According to AM05, Fe₆Cr₂MoMn₃ [Immm] has a magnetic moment per atom of 1.22 μB per atom.
At the DFT (r2SCAN) level, the Sc₄AgCu(110) surface [P4/mmm] (t_film = 4.6 Å) (remark: doubtful) shows a magnetic moment per atom of 0.00 μB per atom.
According to DFT (PBEsol), cesium hexachlororuthenate(IV) [Fm3̄m] has a magnetic moment per atom of 0.22 μB per atom.
According to DFT-LDA, TiNiCo₆ [Fm3̄m] has a magnetic moment per atom of 0.97 μB per atom.
At the hybrid DFT (HSE06) level, Mn₂Fe₃Ni₃ [P4mm] shows a magnetic moment per atom of 2.41 μB per atom.
At the HISS level, FeSc2Ge2 [Immm] shows a magnetic moment per atom of 0.49 μB per atom.
According to DFT (r2SCAN), CoPd₂Ni [R3m] has a magnetic moment per atom of 0.83 μB per atom.
At the hybrid DFT (HSE06) level, the (10-10) surface of CoPt2Ni3 [P-3m1] (6.8 Å film) (remark: doubtful: the run may have ended in a false, metastable or unconverged electronic or spin state) shows a magnetic moment per atom of 0.97 μB per atom.
According to DFT (PBEsol), a (101̄0) thin film of Hf₂Co₃Ge (ca. 9 Å thick, in the ordered crystal's own setting, outermost Co sites occupied by Mn) has a magnetic moment per atom of 0.31 μB per atom.
According to BEEF-vdW, Mn₃FePt₂Al₆ [I4mm] has a magnetic moment per atom of 0.39 μB per atom.
At the HSE12 level, the Cs₂KCrBr₆(110) surface [Fm3̄m] (t_film = 15.7 Å) shows a magnetic moment per atom of 0.30 μB per atom.
According to DFT (r2SCAN), a (10-10) film of LiTl2TiCl6 (about 12 Å thick (on the ordered crystal's own axes)) has a magnetic moment per atom of 0.10 μB per atom.